Calculated properties

CH2ClF (space group P21, #4) by PBEsol+D3 → computed band gap 5.86 eV
Fr2PbCl4 (space group I4/mmm, #139) by HISS → computed band gap 3.66 eV
BaSb (space group P-6m2) by B3LYP → computed band gap 1.15 eV
AgB (space group R-3m, #166) by HSE06 → computed band gap 0.00 eV
GeVCSn (space group Cc, #9), pressurized to 5 GPa by HSE06 → computed band gap 0.00 eV
MgHgBeS3 (space group Imm2, #44) by HSE06 → computed band gap 2.59 eV
Ti3VIn2 (space group P4/mmm, #123), pressurized to 10 GPa by r2SCAN+SOC → computed band gap 0.00 eV
TaSe2 (space group P-6m2), -1% biaxial strain in the (0001) plane by r2SCAN+D3(BJ) → computed band gap 0.00 eV; vs experiment: unstrained TaSe2 (phase not stated): band gap 0 eV (a metal, no gap)